First-principles data

Task: estimate the r2SCAN on r2SCAN+rVV10 geometries result for a surface Ti atom (bonded to 6 O; 1.4 Å below the adsorbate-free surface's top heavy atom) beside intact adsorbed HfI4 on hydroxylated anatase TiO₂(001) surface (4.7 terminal OH/nm²) (coverage 0.78 per nm²) (remark: the real surface's full reconstruction is left out; less sure, as electrons probably drifted into a level that the hole pulls down).
Answer: Q_Bader of Ti (final state, incl. core-hole charge) 2.10 e